DFT results

## MgO (Fm-3m), Fe on Mg's site, charge +1, spin 5/2, about Oh symmetry, nucleus: O with 1 Fe at 2.05 Å and 5 Mg at 2.12 to 2.18 Å, 2.05 Å from the atom with the most spin, mean of 6 alike
PBEsol on HSE06 geometries results
isotropic ¹⁷O hyperfine coupling a: -9.87 MHz
axial ¹⁷O hyperfine coupling b (A∥ = a + 2b): -2.35 MHz
quadrupole coupling eQVzz/h of ¹⁷O: -1.44 MHz
net spin on the atom (in its Voronoi cell): 0.142 electrons

## bond-switching model of amorphous SiO2 at normal density, one Xe atom, at one cell's lowest site, centred 3.22 Å from the nearest atom of the undisturbed glass, closest contact Xe to O 3.28 Å
r2SCAN+rVV10 results
remark: not checked against measurements; the glass is a bond-switching model
solution energy (from the free gas, negative if bound): -0.35 eV
zero-point correction to the solution energy: 0.01 eV

## interstitial Si near the interface of Si4O5N2 on Si(001), 0.3 Å into the amorphous Si4O5N2 from interface 1, bonded to 1 N + 3 Si at charge +2, bonded to 1 O + 2 Si at charge -2
HSE06 hybrid DFT results
remark: one site in one model; the defect moves or rebonds away from this site
net spin moment (charge state +2): 0.00 μB
length of the Si atom's shortest bond, to N (charge state +2): 1.778 Å
intrinsic atomic orbital (IAO) charge of the Si atom (charge state +2): 0.39 e

## non-crystalline In–Ga–Zn oxide with [In]:[Ga]:[Zn] = 5:1:6, O atom (bonded to 1 In and 3 Zn at 1.89 to 2.12 Å), defect-free, quenched sample 7
r2SCAN meta-GGA results
remark: such values missed their lab check; a learned potential made the glass
quadrupole coupling C_Q of ¹⁷O: 3.18 MHz
field-gradient asymmetry η: 0.84

## SiH2Cl* on Si-terminated tetragonal WSi2(112) with F* preadsorbed at 16.9 nm⁻², 1.24 nm² cell
RPBE//rev-vdW-DF2 results
remark: the same calculation in rev-vdW-DF2 missed its lab check on clean surfaces; the surface itself rearranges; the layer rearranges into a lower form than its reference; the layer has a lower arrangement that the search missed; may include a further rebuilding of the surface
formation energy (against SiH4(g), HCl(g) and H2(g)): 0.49 eV
change in adsorption energy from the clean surface (positive if weaker): 1.69 eV

## pristine m-HfO2(-111) surface, band of the symmetric C-H stretch of CH3 bonded to Si (the lower in wavenumber of 2 such; one mode per cell) at the reacting site after the step SiMe2(NMe2)2 → SiMe2(NMe2)* + NMe2*, 1.3 nm² cell
DFT (PBEsol) results
remark: the product may have lower forms
mean length of the stretching bonds: 1.111 Å

## self-trapped holes (a peroxide at charge +2) in amorphous In-Ga-Zn oxide (In:Ga:Zn = 5:1:3), on atoms within a few Å of an O site at the top of the valence band, originally bonded to Zn at 1.89 Å, In at 2.07 Å, In at 2.24 Å, In at 2.24 Å
HSE06 (relaxed in HSE06) results
remark: a learned potential made the glass; not checked against measurements, and a related check on crystals missed; one site in one model; the glass itself moved as HSE06 relaxed it
transition level below conduction band (+2/+1): 1.14 eV
transition level above valence band (+2/+1): 0.93 eV

## Ru(CH2CHCHCH2)(CO)3* + O* → Ru(CH2CHCHCH2)(CO)2* + CO2* on Ru(0001) (10.1 O/nm² precoverage), 1.59 nm² cell
harmonic transition-state theory on rev-vdW-DF2 results
remark: this method missed its lab check on clean surfaces' barriers; a ligand is bound by another atom than usual; the barrier may be too high, as the path starts above the reactants' lowest state; the barrier may be too low, as DFT didn't follow the whole path; a lower path may have been missed; may be too fast, as any rise to the separated fragments isn't counted
log10 of the forward rate constant in s⁻¹ (200 °C, per site at unit coverages): -5.8
log10 of the forward rate constant in s⁻¹ (300 °C, per site at unit coverages): -2.0
log10 of the forward rate constant in s⁻¹ (400 °C, per site at unit coverages): 0.6

## amorphous In-Zn oxide (In:Zn = 1:3), O atom (bonded to 2 In and 2 Zn; 3.30 Å from the defect) at interstitial H (charge +1; as a hydroxyl; nearest metals Zn at 2.3 Å, Zn at 2.4 Å, In at 2.6 Å, In at 2.8 Å and In at 2.9 Å)
LAK on r2SCAN geometries results
remark: such values missed their lab check; a learned potential made the glass
quadrupole coupling C_Q of ¹⁷O: -2.61 MHz

## cubic gallium arsenide (GaAs) (F-43m), Cd_Ga substitutional defect at a 90° Shockley partial with Ga core, Burgers vector 1/6⟨112⟩, line along ⟨110⟩, glide plane (111), core structure: glide set, with the double-period reconstruction, one defect per 16.0 Å of line
HSE06 on r2SCAN geometries results
remark: not checked against measurements; includes the potential of a charged line, which depends on the cell
transition level above the bulk valence band (+1/-1, at the core): 0.78 eV

## AlH(CH3)2* → Al(CH3)2* + H* on Al-terminated Al3Ta(110) with 17.2 Al/nm² preadsorbed, 1.4 nm² cell
harmonic transition-state theory on optB88-vdW//rev-vdW-DF2 results
remark: the same calculation in rev-vdW-DF2 missed its lab check on clean surfaces' barriers
log10 of the forward rate constant in s⁻¹ (200 °C): 7.9
log10 of the forward rate constant in s⁻¹ (300 °C): 8.7
log10 of the forward rate constant in s⁻¹ (400 °C): 9.2
log10 of the backward rate constant in s⁻¹ (300 °C, per site at unit coverages): 10.3
log10 of the reaction probability per collision from the gas (300 °C): 0.0

## o-Hf0.5Zr0.5O2(100)/a-SiO2 heterostructure, Si atom (bonded to 3 O at 1.63 to 1.70 Å and 1 Al at 2.53 Å; bonded to the added Al; at the interface) at an O vacancy with 2 Al in place of Hf and Zr beside it (charge -2; 1.0 Å into the orthorhombic Hf0.5Zr0.5O2 from the interface) in a stack
r2SCAN ΔSCF on HSE06 geometries results
remark: atoms' shifts narrowly missed their lab check; one small model of the interface; the alloy is an ordered stand-in; the frozen core made Si's shifts 12% too large in test molecules
core-level Si 2p binding-energy shift (relative to the same atom without the defect): -2.01 eV

## O vacancy in the near-interface region of SiO2 on polar-face 4H-SiC, 3.1 Å into the amorphous SiO2 from interface 1, the Si face, (0001), of 4H-SiC against SiO2, total charge +1, reaction: Si-H-Si → Si-Si + H on a nearby anion
HSE06 hybrid DFT results
remark: one path at one site in one model; not checked against measurements
forward barrier: 2.37 eV
reverse barrier: 2.17 eV
reaction energy (final less initial state): 0.20 eV

## hydroxyl-covered hexagonal La2O3(0001) bearing 10.0 OH groups per square nanometer, C atom (bonded to O and 2 C) of intact adsorbed hexafluoroacetylacetone (enol), coverage 0.83 per nm²
r2SCAN ΔSCF on r2SCAN+rVV10 geometries results
remark: not checked against measurements; one of several forms of this termination; the surface is metastable, as it has a lower form; a bond of the surface opens; a little less sure, as it converged slowly
core-level C 1s binding-energy shift (relative to C bonded to O and 2 C in gaseous Hhfac, 1.31, 1.36 and 1.52 Å from its heavy neighbours): -4.00 eV
final-state (screening) part of the C 1s shift (relative to C bonded to O and 2 C in gaseous Hhfac, 1.31, 1.36 and 1.52 Å from its heavy neighbours): -1.02 eV

## a free-standing (001) film of 6 cation layers cut from polar orthorhombic (Pca21) ZrO2, polar axis c, 1×2 cell, with 2 × (OH⁻ added on the positive face and H⁺ added on the negative face) per 53 Å² cell
PBEsol on r2SCAN+rVV10 geometries results
remark: not checked against measurements; rough, as the bare film leaves this phase
energy change from the bare film (per pair of charges put on the faces, taking up H2O, negative if favorable): -0.976 eV

## zinc-blende indium phosphide (F-43m), complex of a carbon-for-phosphorus substitution and a carbon-for-phosphorus substitution, charge +1, spin 1/2, about Cs symmetry, nucleus: In with 3 P at 2.56 to 2.63 Å and 1 In at 3.08 Å, 4.02 Å from the atom with the most spin
DD-PBE0 on HSE06 geometries results
remark: this charge is never the stable one
net spin on the atom (in its Voronoi cell): 0.064 electrons